Calculated properties

We ran GGA-PBEsol on the (110) AlFeMnMo surface (F-43m) (t<sub>film</sub> = 6.1 Å) and found that its electronic density of states near the Fermi level (within about 0.2 eV) is 0.930 states/eV per atom, its spin polarisation near the Fermi level is -14.34 % and its largest local spin magnetic moment μ<sub>spin</sub> is 2.579 μ_B.